Within PBEsol, orthorhombic Al₃PAsSb (C222) (uniaxial strain ε = -2% along [010]) is found to have an E_strained − E_unstrained of 1.919 meV atom⁻¹ and a uniaxial stress σ (positive in tension) of -1.226 GPa. Within PBEsol, monoclinic Sn₂Cd₂AsSb₃ (C2) (+3% axial strain along [100] at fixed cross-section) (remark: without LO-TO splitting) is found to have a maximum zone-center phonon frequency (no LO-TO splitting) of 193 cm^-1. monoclinic NaHTe (P2₁/m) was studied in r²SCAN (remark: without LO-TO splitting), where its maximum zone-center phonon frequency (no LO-TO splitting) equals 2054 cm^-1. Within HSE06, tetragonal LiIr₂Zr (P4/mmm) (remark: without LO-TO splitting) is found to have a maximum zone-center phonon frequency (no LO-TO splitting) of 460 cm^-1. Within LDA, rhombohedral Bi₃Ga₂AlRb₃H₃ (R3) (remark: doubtful: it includes the strain energy of another functional's geometry) is found to have a heat of formation of -0.3 eV/atom. face-centered cubic palladium was studied in r²SCAN, where its electron-phonon coupling constant λ equals 0.384 and its 300 K electron mean free path equals 7.744 nm. tetragonal GaYO₂Se (P4mm) was studied in SevenNet-0 (machine-learned potential), where its volume equals 17 Å³ per atom. BaAuAl2Ge (I4mm) was studied in PBEsol, where its mean density of states in a window of roughly ±0.2 eV centred on E_F equals 0.304 states/eV per atom, its VRH shear modulus G equals 40.43 GPa, its Hill Young's modulus E_H equals 102.0 GPa, its elastic stiffness constant C11 equals 110.6 GPa, its elastic stiffness constant C12 equals 51.92 GPa and its elastic stiffness constant C13 equals 51.57 GPa.